[r2SCAN+SOC] hexagonal V2GaC (#194), +3% (0001) biaxial strain, out-of-plane dimension fixed: density of states within about 0.2 eV of the Fermi level = 0.589 states/eV per atom, energy relative to the unstrained cell = 26.44 meV/atom, mean in-plane stress, positive in tension = 11.31 GPa
[DFT-PBEsol] cubic BaCaZnCd (#216), lattice fixed to that of BaCaZnIn: density of states within about 0.2 eV of the Fermi level = 0.781 states/eV per atom, mean Fermi velocity = 4.024 10⁵ m/s, Drude plasma energy (mean over directions) = 3.802 eV, resistivity times mean free path, ρλ (mean over directions) = 16.88 10⁻¹⁶ Ω m²
[AM05] hexagonal Ni3Ag3Sn2 (#187): density of states within about 0.2 eV of the Fermi level = 0.591 states/eV per atom
[hybrid DFT (HSE06)] tetragonal LaScAuSi2 (#119): density of states within about 0.2 eV of the Fermi level = 0.400 states/eV per atom
[DFT (LDA)] hexagonal ScV2B6 (#191): density of states within about 0.2 eV of the Fermi level = 0.310 states/eV per atom
[PBEsol+SOC] tetragonal Mg3Y2La (#123): density of states within about 0.2 eV of the Fermi level = 1.182 states/eV per atom
[hybrid DFT (HSE06)] PtAuBi3 (P21/m), on the lattice of NiAuBi3: density of states within about 0.2 eV of the Fermi level = 0.357 states/eV per atom
[hybrid DFT (HSE06)] orthorhombic IrCu2Al4 (#65): density of states within about 0.2 eV of the Fermi level = 0.200 states/eV per atom